First-principles data

Task: estimate the r²SCAN+rVV10 result for Pt2Sr3Sb2I (R-3m).
Answer: crystal density 7.10 g/cc, ΔE vs. competing phases -16 meV per atom, cohesive energy of the solid 4.43 eV/atom and density of states at the Fermi level 0.15 per eV per atom